DFT results

When CuO (space group P42/mmc) (+1.5% biaxial strain in the (001) plane) is calculated with PBE, the lattice constant a is 2.997 Å, the lattice constant c is 5.107 Å, the density is 5.760 g/cm³, the mean distance to the nearest neighbour is 1.969 Å, the shortest distance from Cu to its first shell of neighbours is 1.969 Å and the longest distance from Cu to its first shell of neighbours is 1.969 Å. As measured, unstrained CuO (tenorite, C2/c) has a density of 6.4 g/cm³.
We ran PBEsol on HfZr3 (space group P63/mmc) (+0.8% biaxial strain in the (0001) plane) and found that its lattice constant a is 6.405 Å, its lattice constant c is 5.058 Å, its density is 8.357 g/cm³, its mean distance to the nearest neighbour is 3.129 Å, its shortest distance from Zr to its first shell of neighbours is 3.129 Å and its longest distance from Zr to its first shell of neighbours is 3.213 Å.